Calculated properties

optB86b-vdW gives an AuCu₂(001) slab (I4₁/amd) (5.7 Å film) (remark: doubtful) an E_vac − EF of 5.01 eV.
PBEsol predicts that a TaNbGe(001) slab (Pnma) (4.2 Å film) has an E_vac − EF of 4.49 eV.
HSE06 gives the (110) surface of GdHg (Pm-3m) (15.7 Å film) an E_vac − EF of 3.44 eV.
r²SCAN gives the (001) surface of Ti3Cu2Al4 (C2/m) (13.5 Å film) an E_vac − EF of 4.22 eV.
r2SCAN+D3(BJ) gives a CaY₂As₂(100) slab (P4/mbm) (11.6 Å film) an E_vac − EF of 3.55 eV.
r²SCAN predicts that Nb_Ta in a sheet of tantalum(IV) selenide (TaSe₂) (1 in 12) has an E_vac − EF of 5.57 eV.
AM05 gives neutral Sb_Te (site 1 of 3) in a sheet of Sb₄SeTe₅ (20-atom cell) (remark: doubtful) an E_vac − EF of 4.87 eV.
r2SCAN+SOC gives a Ca₃Y(001) slab (P4/nmm) (21.5 Å film) an E_vac − EF of 2.82 eV.
HSE06 gives Sc_Zr (next to 3 S and 3 Se) in a sheet of Zr₂TiS₃Se₃ (1 in 6) (remark: doubtful) an E_vac − EF of 6.68 eV.
PBEsol gives a (11-20) slab of lanthanum iron oxide (LaFeO₃) (R-3c) (10.9 Å film) an E_vac − EF of 4.30 eV.
r2SCAN+SOC predicts that a RuRh₂Pt(100) slab (I4/mmm) (9.5 Å film) has an E_vac − EF of 5.18 eV.
rev-vdW-DF2 predicts that an ultrathin sheet of InVCGe (R3m) (3 layers) (remark: doubtful) has an E_vac − EF of 4.11 eV.
AM05 predicts that a LaY₂RhPd₂Sn₃(010) slab (Amm2) (12.9 Å film) has an E_vac − EF of 2.81 eV.
r²SCAN gives a (001) slab of vanadium tetraphosphide (VP₄) (C2/m) (4.9 Å film) an E_vac − EF of 5.46 eV.
PBEsol gives a (10-10) film of Hf2Si (about 12 Å thick, with Ta for the outermost Hf) an E_vac − EF of 4.16 eV.
AM05 gives a PtPb₂(100) slab (I4/mcm) (10.5 Å film) an E_vac − EF of 3.57 eV.
LDA gives a MnPt₂Al₄(0001) slab (R-3m) (13.5 Å film) an E_vac − EF of 4.62 eV.
HSE06 predicts that the (10-11) surface of Sn4SbP2 (R-3m) (10.5 Å film) has an E_vac − EF of 4.56 eV.
LDA predicts that a ScPt₂Si(110) slab (Cmcm) (3.4 Å film) has an E_vac − EF of 3.09 eV.
vdW-DF-C09 predicts that a MoInO₄(010) slab (Cmmm) (10.2 Å film) has an E_vac − EF of 4.56 eV.
PBEsol+D3 predicts that the (0001) surface of GaP (R-3m) (19.1 Å film) has an E_vac − EF of 4.44 eV. When GaP (F-43m) is measured, the work function is 4.7 eV.
PBEsol+SOC gives a SmCuSb₂(100) slab (P4/nmm) (4.3 Å film) an E_vac − EF of 3.69 eV.
LDA predicts that a La₂Fe₂Al₂C(010) slab (C2/m) (8.4 Å film) has an E_vac − EF of 3.74 eV.
HSE06 predicts that the (001) surface of Sc3Zn4Al2 (C2/m) (7.3 Å film) has an E_vac − EF of 3.87 eV.
HSEsol gives a slab model of the (11-20) surface of PtAg₃ (about 8 Å thick ({110} on the underlying cubic axes), with Au for the outermost Ag) an E_vac − EF of 4.89 eV.
LDA predicts that a ZrNb₂Mo₂(001) slab (Cmcm) (4.7 Å film) has an E_vac − EF of 4.12 eV.
GAM predicts that a RuPdAs(110) slab (F-43m) (10.1 Å film) has an E_vac − EF of 4.50 eV.
vdW-DF-cx predicts that an AuAg(001) slab (Pmma) (20.0 Å film) has an E_vac − EF of 4.90 eV.
r2SCAN+SOC gives a SrCuGa₂Al(100) slab (I-4m2) (10.5 Å film) an E_vac − EF of 3.75 eV.
PBEsol+D3(BJ) predicts that the (111) surface of Ca6Sn2O (Fm-3m) (11.2 Å film) has an E_vac − EF of 3.36 eV.
PBEsol gives the (001) surface of Ti5Ru6Sb (Immm) (19.6 Å film) an E_vac − EF of 4.69 eV.
r²SCAN gives a sheet of SnMoSe4 (Cm) (4 layers) an E_vac − EF of 5.57 eV.